DFT results

Q: What does r2SCAN+rVV10 give for LiPu<sub>2</sub>Br<sub>6</sub> (space group P-31m, #162)?
A: The mean Li Bader volume is 4.1 Å³, the mean Pu Bader volume is 22.8 Å³ and the mean Br Bader volume is 39.5 Å³.

Q: What does r²SCAN give for Sc<sub>5</sub>Pt<sub>9</sub>Ge<sub>7</sub> (space group P-6, #174)?
A: The mean Sc Bader volume is 11.0 Å³, the mean Pt Bader volume is 21.4 Å³ and the mean Ge Bader volume is 15.2 Å³.